Simulation summary

CFI₂⁻ formation by gas-phase elimination of atomic H from CHFI₂⁻ by ωB97M-V//ωB97X-D3(BJ) (remark: not checked against measurements) → energy of dissociation at 0 K 2.77 eV
gas-phase dissociation Mg(NMe2)⁺ → Mg + NMe2⁺ by ωB97M-V//ωB97X-D3(BJ) (remark: not checked against measurements; unsure, as CCSD(T) disagrees; a ground state's spin is unsure; the ion is taken intact, though it has a lower isomer) → energy of dissociation at 0 K 3.01 eV
CrOF₃⁻ formation by gas-phase elimination of atomic F from CrOF₄⁻ by ωB97M-V//ωB97X-D3(BJ) (remark: not checked against measurements; far from the other functionals) → energy of dissociation at 0 K 3.04 eV
La⁻ + Cl dissociation channel of gas-phase LaCl⁻ by ωB97M-V//ωB97X-D3(BJ) (remark: not checked against measurements; an atom's spin-orbit lowering may be too small) → energy of dissociation at 0 K 5.79 eV
gas-phase dissociation ZnH(hmds)⁻ → Zn(hmds)⁻ + H, hmds: bis(trimethylsilyl)amido by ωB97M-V//ωB97X-D3(BJ) (remark: not checked against measurements; the ion is at best metastable) → energy of dissociation at 0 K 1.67 eV
the gas-phase dissociation NbF2Cl2⁻ → NbF2Cl⁻ + Cl by ωB97M-V//ωB97X-D3(BJ) (remark: not checked against measurements; a ground state's spin is unsure) → energy of dissociation at 0 K 4.75 eV
gas-phase dissociation SH(NMe2)⁻ (in loosely held pieces) → SH + NMe2⁻ by ωB97M-V//ωB97X-D3(BJ) (remark: not checked against measurements) → energy of dissociation at 0 K 2.19 eV
the gas-phase dissociation Nb(NtBu)Cl⁺ → Nb(NtBu) + Cl⁺ by ωB97M-V//ωB97X-D3(BJ) (remark: not checked against measurements) → energy of dissociation at 0 K 10.96 eV
gas-phase dissociation SbH(NHMe)2⁻ → Sb(NHMe)2 + H⁻ by ωB97M-V//ωB97X-D3(BJ) (remark: not checked against measurements; the ion is at best metastable) → energy of dissociation at 0 K 1.70 eV
gas-phase dissociation SiCl(OMe)⁺ → Si(OMe)⁺ + Cl by ωB97M-V//ωB97X-D3(BJ) (remark: not checked against measurements) → energy of dissociation at 0 K 1.62 eV
gas-phase dissociation GeH2Et⁺ → GeH2⁺ (as loosely held pieces) + C2H5 by ωB97M-V//ωB97X-D3(BJ) (remark: not checked against measurements) → energy of dissociation at 0 K 3.55 eV
gas-phase dissociation SnH2(OMe2)⁻ (in loosely held pieces) → SnH2⁻ + Me2O by ωB97M-V//ωB97X-D3(BJ) (remark: not checked against measurements) → energy of dissociation at 0 K 0.22 eV